DFT results

barium hafnium lead oxide (Ba2HfPbO6) in P4/mmm / SevenNet-0 (machine-learned potential) / incompressibility 122 GPa
Si3C2Ge in Pmm2, -0.8% biaxial strain in the (010) plane / PET-OMat-S (machine-learned potential) / V/N 13.4 A^3/atom